DFT results

| Formula | Symmetry | System | Functional | Result |
|---|---|---|---|---|
| wurtzite zinc oxide | P63mc | complex formed by the H interstitial and a Sn-for-Zn substitution, charge state +1, Cs symmetry | HSE06 at r²SCAN's lattice | bond length H-O (at the defect) 0.970 Å; distance H···O (to the nearest acceptor that the defect's H faces) 2.079 Å |
| IGZO | P2/m | complex formed by the H interstitial and an Al-for-Ga substitution, ordered rows of Ga and Zn, defect charge +1, C1 (pseudo-Cs) symmetry | RPBE at r²SCAN's lattice | bond length H-O (at the defect) 0.977 Å; distance H···O (to the nearest acceptor that the defect's H faces) 2.087 Å; mean distance from Al to 3 O neighbours (for the defect's Al) 1.817 Å |
| α-quartz silica | - | complex formed by the H interstitial and a Sn-for-Si substitution, defect charge +1, C1 point symmetry | r2SCAN meta-GGA | bond length H-O (at the defect) 0.991 Å; distance H···O (to the nearest acceptor that the defect's H faces) 2.008 Å; net spin moment 0 μB |
| c-indium(III) oxide | - | H interstitial, defect charge +1, C1 point symmetry | r2SCAN meta-GGA | bond length H-O (at the defect) 0.988 Å; distance H···O (to the nearest acceptor that the defect's H faces) 1.783 Å; net spin moment 0 μB |